DFT results

[PBEsol] HfS2, As_S in a sheet, 1 in 24 (remark: doubtful): substitutional energy = 2.90 eV
[PBEsol] Ni2Y5Te (Fmmm), neutral Te_i, 32-atom cell (remark: doubtful: it relaxed to a cell whose proportions differ from the given one's by over 8%): density of states N(E) averaged over approximately EF ± 0.4 eV = 0.957 states/eV per atom
[r2SCAN] Al2SiSe (110) surface (I-42d), 6.0 Å film: mean nearest-neighbour distance = 2.422 Å, slab thickness d between the centres of the outermost atoms = 4.668 Å, minimum interatomic distance = 2.387 Å
[BEEF-vdW] LaH2Cl (C2/m): mean atomic volume = 18.2 Å^3/atom
[HSE06] VMgO3 (110) surface (Cmcm), 18.6 Å film: maximum site-projected spin moment = 0.784 μB
[HSE06] In2PtRhBa (P4/nmm), neutral V_Ba, 30-atom cell: density of states N(E) averaged over approximately EF ± 0.4 eV = 0.389 states/eV per atom
[PBEsol+DMFT] Co8N (Fm-3m), (111) surface, 4.1 Å film: calculated band gap = 0.00 eV
[LDA] In3P2As (Pmm2), neutral P vacancy (site 1 of 3), 24-atom cell (remark: doubtful): M_tot per cell = 0.242 μB, maximum site-projected spin moment = 0.038 μB